Formula, Space group, Theory, me* [m_0]
RbScC2O6, R-3, DFT-PBEsol, 1.16